DFT results

rhombohedral Mg2AgAu4In in R-3m / r²SCAN / elastic constant (C11): 157 GPa / elastic constant (C12): 86.1 GPa / elastic constant (C13): 71.0 GPa / elastic constant (C33): 165 GPa / elastic constant (C44): 17.4 GPa / elastic constant (C14): -23.2 GPa
orthorhombic Sc2ZrRh in Imm2 / r²SCAN / elastic constant (C11): 165 GPa / elastic constant (C12): 44.5 GPa / elastic constant (C13): 80.0 GPa / elastic constant (C22): 146 GPa / elastic constant (C23): 47.9 GPa / elastic constant (C33): 161 GPa
triclinic Zn7Mo6O24 in P-1 / r2SCAN+U / elastic constant (C45): 3.2 GPa / elastic constant (C46): -2.1 GPa / elastic constant (C56): 0.7 GPa
triclinic WO3 in P-1 / r²SCAN / elastic constant (C45): 4.1 GPa / elastic constant (C46): 3.9 GPa / elastic constant (C56): -7.8 GPa